crystal, symmetry, case, method, remark, ε(0), experiment
trigonal LaKGeF6, "P3, trigonal", -, DFT (PBEsol), -, 12.7, -
rhombohedral AcNaTe2, "R-3m, rhombohedral", -, r2SCAN meta-GGA, -, 13.6, -
hexagonal ScRbTe2, "P63/mmc, hexagonal", -0.8% biaxial strain in the (0001) plane, r2SCAN meta-GGA, -, 13.7, -
hexagonal Ca4N2ClI, "P-6m2, hexagonal", -, DFT (PBEsol), -, 14.2, -
InTaO4, C2/m, -, r²SCAN+D3(BJ), -, 11.1, -
rhombohedral Al4InAs4P, "R3m, rhombohedral", -, DFT (PBEsol), doubtful, 12.3, -
orthorhombic Zn2Mg2S3Te, "Amm2, orthorhombic", "-3.6% uniaxial strain along [010], other dimensions held", r2SCAN meta-GGA, -, 7.9, -
chalcopyrite ZnGeP2, "I-42d, tetragonal", +0.5% biaxial strain in the (110) plane, r2SCAN meta-GGA, -, 12.3, "unstrained ZnGeP2 (chalcopyrite, I-42d): static permittivity = 11.48"
monoclinic Ga2S3, "Cc, monoclinic", at 8 GPa, r²SCAN+D3(BJ)-ATM, -, 9.7, "Ga2S3 (γ, F-43m) at ambient pressure: static permittivity = 7.5 (298 K, infrared reflectivity)"
Ba4P2ClBr, P2/m, -, GAM, -, 17.8, -
orthorhombic YSF, "Pnma, orthorhombic", -, r2SCAN meta-GGA, -, 11.3, -
monoclinic BiCdS2Br, "C2/m, monoclinic", -, r2SCAN meta-GGA, -, 31.6, -
rhombohedral RhRb3F6, "R-3, rhombohedral", -, r2SCAN meta-GGA, -, 5.7, -
chalcopyrite GaAgS2, "I-42d, tetragonal", -, DFT (PBEsol), doubtful, 10.2, static permittivity = 8.37 (chalcopyrite)
InGaAl3As5, Imm2, -, DFT (PBEsol), doubtful, 13.4, -
ScYSe3, P21/m, -, DFT (PBEsol), doubtful, 18.4, -